Simulation summary

Q: What does r2SCAN give for Dy3GaO6 (Cmc21)?
A: The ΔHf is -3.5 eV per atom.

Task: estimate the r2SCAN shifted to the HSE06 gap result for Y4O4S3 (Amm2, No. 38).
Answer: direct absorption onset at α = 1 μm⁻¹ 3.71 eV, calculated absorption onset relative to the band gap 0.62 eV, direct absorption onset at α = 10 μm⁻¹ 3.78 eV, absorption coefficient at 589 nm from direct transitions 0.00 per μm and ideal solar conversion efficiency of a 0.5 micron thick PV cell without phonon-assisted absorption 0.5 %

Q: What does r2SCAN give for K2NaGeF8 (P-1, No. 2)?
A: The number of 2p electrons per fluorine atom in filled states is 5.6 and the occupied F 2p band center relative to the valence band maximum is -1.38 eV.

Q: What does r2SCAN give for CaY2HfAs4 (P2/m, No. 10) (remark: metallic, and in good metals electrons carry most of the heat)?
A: The Pugh's ratio B/G is 1.45, the longitudinal sound velocity is 5.06 km/s, the transverse wave speed cT is 3.03 km/s, the mean sound speed is 3.35 km/s, the Debye temp. is 349 K and the minimum phonon thermal conductivity is 0.75 W/(m K).